compound & space group & system & theory & maximum single-axis long-lived local moment of the paramagnetic phase from DMFT [μB] & largest instantaneous local magnetic moment along one axis from DMFT [μB] \\
\hline
MgMo2O4 & Fd-3m & u: 4.3, double counting: following, bands: r2scan, kelvin: 600 & r2SCAN+DMFT at 600 K with U = 4.3 eV, paramagnetic & 2.56 & 2.77 \\